First-principles data

Sr3RuFe2O9 [P4/mmm] / DFT-r2SCAN / electronic density of states near the Fermi level (within about 0.4 eV): 0.203 states/eV per atom / spin polarization around the Fermi energy: -0.61 % / maximum local spin moment: 3.500 μB
Co2NiIn3 [P4/mmm] / DFT-PBEsol / electronic density of states near the Fermi level (within about 0.4 eV): 0.707 states/eV per atom / spin polarization around the Fermi energy: -11.29 % / maximum local spin moment: 0.605 μB
Cr4GaTe4Se4 [F-43m], at the lattice parameters of Mo4GaTe4Se4 / DFT (LDA) / electronic density of states near the Fermi level (within about 0.4 eV): 0.640 states/eV per atom
Cu2SnBi [P-3m1], P-3m1-type order, 25% pairs of dissimilar atoms / N12 / electronic density of states near the Fermi level (within about 0.4 eV): 0.371 states/eV per atom
C24H12Cl4N4O2S8 [P-1], 1.5 GPa / DFT-r2SCAN / electronic density of states near the Fermi level (within about 0.4 eV): 0.072 states/eV per atom
ZrCo6Ge4Si2 [P-6m2], +1% biaxial strain in the (0001) plane / DFT-r2SCAN / electronic density of states near the Fermi level (within about 0.4 eV): 0.569 states/eV per atom / ΔE vs. the undeformed cell: 2.644 meV atom⁻¹ / mean biaxial stress (tension positive): 3.454 GPa
L12 CrPd3, biaxially strained by +1.6% in the (001) plane, cell otherwise fixed / DFT-r2SCAN / electronic density of states near the Fermi level (within about 0.4 eV): 1.132 states/eV per atom / maximum local spin moment: 3.631 μB / ΔE vs. the undeformed cell: 8.037 meV atom⁻¹ / mean biaxial stress (tension positive): 5.137 GPa
Sc2HfZr3Zn6 [I4mm], +2% equibiaxial strain in (001) / HISS / electronic density of states near the Fermi level (within about 0.4 eV): 0.479 states/eV per atom
NbNi2 [P63/mmc], biaxially strained by -3% in the (0001) plane, cell otherwise fixed / DFT-r2SCAN / electronic density of states near the Fermi level (within about 0.4 eV): 1.222 states/eV per atom / ΔE vs. the undeformed cell: 42.20 meV atom⁻¹ / mean biaxial stress (tension positive): -18.70 GPa
TaMnSe5 [P21/m], uniaxial [010] strain of -0.75% / EV93 (remark: not the ground state) / electronic density of states near the Fermi level (within about 0.4 eV): 0.303 states/eV per atom / spin polarization around the Fermi energy: 57.22 % / maximum local spin moment: 3.579 μB
CrPt2Cd [P4/mmm], at the lattice parameters of CrPt2Ag / DFT-r2SCAN / electronic density of states near the Fermi level (within about 0.4 eV): 0.645 states/eV per atom / GH: 77.97 GPa / Young's modulus (Voigt–Reuss–Hill average): 206.9 GPa / maximum local spin moment: 2.889 μB / Poisson's ratio (Hill): 0.327 / longitudinal sound velocity vl (polycrystalline): 4.476 km s⁻¹
Sn3Ge7Si2 [Cm], -1% equibiaxial strain in (010) / DFT-PBEsol / electronic density of states near the Fermi level (within about 0.4 eV): 0.123 states/eV per atom / ΔE vs. the undeformed cell: 2.202 meV atom⁻¹ / mean biaxial stress (tension positive): -1.368 GPa